Task: estimate the HSE06 result for a defect pair of nitrogen substituting for sulfur and hydrogen in an interstitial position in 2H-MoS2.
Answer: total magnetic moment in charge state 0 0 μB

Task: estimate the HSE06 result for a defect pair of fluorine substituting for oxygen and silicon substituting for hafnium in m-HfO2.
Answer: total magnetic moment in charge state +1 0 μB, total magnetic moment in charge state 0 1 μB and total magnetic moment in charge state -1 0 μB

Q: What does HSE06 give for a hafnium vacancy defect in hafnon (HfSiO4) (remark: the host may rearrange around v_Hf(+1))?
A: The total magnetic moment in charge state +1 is 1 μB.

Q: What does HSE06 give for a defect pair of fluorine substituting for carbon and scandium substituting for silicon in 4H-SiC?
A: The total magnetic moment in charge state +2 is 0 μB, the total magnetic moment in charge state +1 is 1 μB, the total magnetic moment in charge state 0 is 0 μB and the total magnetic moment in charge state -1 is 1 μB.

Task: estimate the HSE06 result for molybdenum substituting for gallium in monoclinic Ga2O3.
Answer: total magnetic moment in charge state +3 0 μB, total magnetic moment in charge state +2 1 μB, total magnetic moment in charge state +1 2 μB and total magnetic moment in charge state 0 3 μB

Task: estimate the HSE06 result for a defect pair of boron substituting for aluminum and an aluminum vacancy defect in AlN (remark: B_Al–v_Al(+3) can rearrange into a lower defect; the host may rearrange around B_Al–v_Al(+3); B_Al–v_Al can rearrange into a lower defect; another spin is within 0.1 eV).
Answer: total magnetic moment in charge state +3 2 μB

Task: estimate the HSE06 result for a defect pair of nitrogen substituting for oxygen and tantalum substituting for zirconium in m-ZrO2.
Answer: total magnetic moment in charge state +5 1 μB, total magnetic moment in charge state +3 1 μB, total magnetic moment in charge state 0 0 μB and total magnetic moment in charge state -1 1 μB

Q: What does HSE06 give for a vacancy of Si next to interstitial O in zinc-blende SiGe (F-43m) (an ordered alloy) (remark: v_Si–O_i(0) can rearrange into a lower defect)?
A: The total magnetic moment in charge state 0 is 0 μB.

Task: estimate the HSE06 result for Cd vacancy in zinc-blende CdTe (F-43m).
Answer: total magnetic moment in charge state 0 0 μB and total magnetic moment in charge state -2 0 μB

Task: estimate the HSE06 result for a defect pair of magnesium substituting for gallium and a gallium vacancy defect in GaN (remark: the host may rearrange around Mg_Ga–v_Ga(0); Mg_Ga–v_Ga can rearrange into a lower defect).
Answer: total magnetic moment in charge state 0 0 μB

Q: What does HSE06 give for a defect pair of a substitutional platinum atom and a substitutional selenium atom in Si?
A: The total magnetic moment in charge state +2 is 0 μB and the total magnetic moment in charge state +1 is 1 μB.

Task: estimate the HSE06 result for a defect pair of a substitutional aluminum atom and a substitutional arsenic atom in C (Fd-3m).
Answer: total magnetic moment in charge state +2 0 μB, total magnetic moment in charge state +1 1 μB and total magnetic moment in charge state 0 0 μB

Task: estimate the HSE06 result for a defect pair of lanthanum substituting for aluminum and yttrium substituting for aluminum in α-Al2O3 (R-3c).
Answer: total magnetic moment in charge state +2 2 μB, total magnetic moment in charge state +1 1 μB, total magnetic moment in charge state 0 0 μB and total magnetic moment in charge state -1 1 μB

Task: estimate the HSE06 result for a defect pair of a gallium-on-antimony antisite defect and hydrogen in an interstitial position in GaSb.
Answer: total magnetic moment in charge state -1 0 μB

Task: estimate the HSE06 result for a defect pair of molybdenum substituting for tungsten and a selenium vacancy defect in 2H-WSe2 (P63/mmc).
Answer: total magnetic moment in charge state 0 0 μB and total magnetic moment in charge state -1 1 μB

Task: estimate the HSE06 result for a defect pair of lanthanum substituting for hafnium and lanthanum substituting for zirconium in ordered Hf0.5Zr0.5O2 (Pc) (alloy with ordered site occupancy) (remark: the host may rearrange around La_Hf–La_Zr(+2)).
Answer: total magnetic moment in charge state +2 2 μB

Q: What does HSE06 give for a defect pair of magnesium substituting for zinc and an oxygen vacancy defect in ZnO?
A: The total magnetic moment in charge state +2 is 0 μB and the total magnetic moment in charge state 0 is 0 μB.

Task: estimate the HSE06 result for Al on Ge's site next to Bi on Ge's site in diamond-cubic Ge (Fd-3m).
Answer: total magnetic moment in charge state 0 0 μB

Q: What does HSE06 give for a defect pair of nitrogen substituting for oxygen and an oxygen vacancy defect in rhombohedral AlLaO3 (remark: N_O–v_O(+6) may not be converged)?
A: The total magnetic moment in charge state +6 is 1 μB.

Q: What does HSE06 give for hydrogen in an interstitial position in CuAu-type In0.5Ga0.5As (alloy with ordered site occupancy)?
A: The total magnetic moment in charge state +1 is 0 μB.

Q: What does HSE06 give for Zr on Si's site next to interstitial Na in α-quartz SiO2 (P3221) (remark: the host may rearrange around Zr_Si–Na_i(-1))?
A: The total magnetic moment in charge state -1 is 0 μB.

Q: What does HSE06 give for an oxygen vacancy defect in bixbyite In2O3 (Ia-3)?
A: The total magnetic moment in charge state +2 is 0 μB and the total magnetic moment in charge state +1 is 1 μB.

Q: What does HSE06 give for a defect pair of silicon substituting for lanthanum and strontium substituting for lanthanum in hexagonal La2O3 (remark: the host may rearrange around Si_La–Sr_La(+2))?
A: The total magnetic moment in charge state +2 is 2 μB.

Task: estimate the HSE06 result for a defect pair of fluorine substituting for oxygen and phosphorus substituting for silicon in zircon (ZrSiO4) (remark: some electrons of F_O–P_Si(-4) may be the host's own).
Answer: total magnetic moment in charge state -4 0 μB